Computed values

wurtzite GaSb in P63mc, (10-10) surface, 14.9 Å film by PBE+D3(BJ) -> electron affinity 3.78 eV [experiment: GaSb (zinc blende, F-43m): electron affinity = 4.06 eV]
SiO2 in Pna21, (010) surface, 7.1 Å film by DFT-PBE -> electron affinity 4.43 eV [experiment: SiO2 (phase not stated): electron affinity = 0.9 eV]